First-principles data

Q: What does HSE give for a Ca_{As} center in monoclinic As2Se3 (C2/m) (Wyckoff position 4i, 6-fold coordinated by Se, average bond length 2.68 Å) (remark: a further charge may be stable; this method missed its lab check)?
A: The maximum stable charge state, q_max is 0.00 e and the q_min (lowest stable charge state) is -1 e.

Task: estimate the r2SCAN with HSE06 band edges result for an Au_{Y} center in trigonal YOF (remark: a further charge may be stable).
Answer: maximum stable charge state, q_max 0.00 e and q_min (lowest stable charge state) -4 e

Q: What does DD-RSH-CAM give for Se on O's site in α-TeO2 (P41212) (remark: a further charge may be stable)?
A: The maximum stable charge state, q_max is 4 e and the q_min (lowest stable charge state) is -2 e.

Q: What does r2SCAN with HSE06 band edges give for a Br_{O} center in orthorhombic MgZnO2 (Pmc21) (ordered alloy, Wyckoff position 2a, neighbors: 2 Mg + 2 Zn, mean distance 1.98 Å) (remark: a further charge may be stable; this method missed its lab check)?
A: The maximum stable charge state, q_max is 1 e and the q_min (lowest stable charge state) is 0.00 e.

Q: What does HSE give for K on Dy's site in Dy2O3 (Ia-3) (on the 8a site with 6 O neighbours at a mean 2.28 Å) (remark: a further charge may be stable)?
A: The maximum stable charge state, q_max is 0.00 e and the q_min (lowest stable charge state) is -2 e.

Task: estimate the HSE result for a K_{i} center in cubic In4AsP3 (P-43m) (atomically ordered alloy) (remark: a lower state may be missing; this method missed its lab check).
Answer: maximum stable charge state, q_max 1 e and q_min (lowest stable charge state) 0.00 e

Q: What does DD-RSH-CAM give for Sr on Ti's site in tetragonal PbTiO3 (P4mm) (remark: a further charge may be stable)?
A: The maximum stable charge state, q_max is 0.00 e and the q_min (lowest stable charge state) is -2 e.

Q: What does r2SCAN+rVV10 with HSE06 band edges give for a Ga_{Ge} center in triclinic Ge4SeS3 (P-1) (ordered alloy, Wyckoff position 2i, coordinated by 3 S at an average distance of 2.44 Å) (remark: this method missed its lab check)?
A: The maximum stable charge state, q_max is 1 e and the q_min (lowest stable charge state) is -1 e.